First-principles data

With LDA, we obtain for Ca2Cl7Cs3 (I4/mmm) (keeping the Rb3Ca2Cl7 lattice) (remark: doubtful) a reciprocal of the direction-averaged inverse hole effective mass of 2.101 m₀.